Calculated properties

1. CuAu2ZnGa (space group P2_1/m, No. 11): r²SCAN Ga 4s PDOS per atom integrated over occupied states 1.4, DOS-weighted average of E − EF over occupied Ga 4s states -6.77 eV, Ga 4p PDOS per atom integrated over occupied states 2.6, DOS-weighted average of E − EF over occupied Ga 4p states -4.48 eV
2. alpha-Sr2V2O7 (space group P-1): r²SCAN compression modulus 58 GPa
3. Ba3Sr5Cu6Co2O24 (space group Cm, No. 8): r²SCAN Ba 5p PDOS per atom integrated over occupied states 5.9, DOS-weighted average of E − EF over occupied Ba 5p states -9.91 eV, Cu 3d PDOS per atom integrated over occupied states 8.9, DOS-weighted average of E − EF over occupied Cu 3d states -3.32 eV, Co 3d PDOS per atom integrated over occupied states 6.8, DOS-weighted average of E − EF over occupied Co 3d states -4.49 eV
4. CoAuS2 (space group R-3m, No. 166): r²SCAN elastic stiffness C11 173 GPa, elastic stiffness C12 56.4 GPa, elastic stiffness C13 72.3 GPa, elastic stiffness C33 366 GPa, elastic stiffness C44 25.8 GPa, elastic stiffness C14 -0.9 GPa
5. AgTe2Se (space group I4/mmm, No. 139): r2SCAN+rVV10 theoretical energy band gap 0.00 eV
6. HfZnAl2 (space group P4/mmm, No. 123): r²SCAN heat of formation -0.42 eV per atom
7. MgRuAl (space group I4mm, No. 107): r²SCAN unscreened Drude plasma frequency ħω_p 4.46 eV, smallest eigenvalue of the unscreened plasma frequency tensor 4.22 eV, lowest volume plasmon energy Ep 17.37 eV, interband transition threshold 0.46 eV, solar absorptance αs (opaque) 52 %, VLT (10 nm film) 33 %
8. Ba3CaCuSi6O17 (space group Ama2, No. 40): HSE06 highest Cu on-site moment magnitude within atom-centered spheres 0.76 μ_B